compound	symmetry	theory	adsorption energy of whole CH4 in the try's functional [eV]
Ba$_{4}$IrO$_{7}$ (001)	P-1	r²SCAN	-0.20